Formula, Case, Functional, Remark, Result
gaseous MnH, name: manganese monohydride, B2GP-PLYP-D3(BJ)//ωB97X-D3(BJ), this method's mean absolute error is over its lab check's limit; a ground state's spin is unsure, adiabatic electron affinity 0.70 eV
gaseous AsH(NEtMe)2, name: bis(ethylmethylamino)arsine, B2GP-PLYP-D3(BJ)//ωB97X-D3(BJ), not checked against measurements; the ion is at best metastable, adiabatic electron affinity -0.52 eV; anion vertical detachment energy 0.87 eV
gaseous Co(NMe2)2, name: bis(dimethylamido)cobalt, CCSD(T)//ωB97X-D3(BJ), not checked against measurements; spin-contaminated, adiabatic electron affinity 1.17 eV
gaseous BCl3(NMe3), name: trichloro(trimethylamine)boron, CCSD(T)//ωB97X-D3(BJ), not checked against measurements; the ion is at best metastable; a dipole-bound anion wouldn't show in this basis, adiabatic electron affinity (the anion is in loosely held pieces) -0.69 eV